amorphous InGaZnO$_{4}$ with one O atom replaced by F (at an O site originally bonded to Ga at 1.91 Å, In at 2.14 Å, In at 2.26 Å, In at 2.33 Å) was studied in DD-PBE0 (remark: a learned potential made the glass; not checked against measurements; one site in one model), where its Fermi level, counted upwards from the conduction band minimum, at which the ion takes two electrons and parts into a neutral O vacancy and a distant ion (charge +1) equals 0.65 eV.